| formula | system | functional | remark | ¹⁷O quadrupolar coupling constant C_Q [MHz] |
|---|---|---|---|---|
| InGaZnO4 (amorphous, low density, 5.53 g/cm³) | O atom (bonded to 3 In; 2.91 Å from the defect) at an O vacancy holding one H (charge +1; as H on metal; the missing O was bonded to 3 In and 1 Ga; nearest metals Ga at 1.9 Å, In at 2.2 Å, In at 2.4 Å, In at 2.6 Å and Zn at 3.3 Å) | LAK on r2SCAN geometries | such values missed their lab check; a learned potential made the glass; includes a lasting rearrangement of the glass | 4.74 |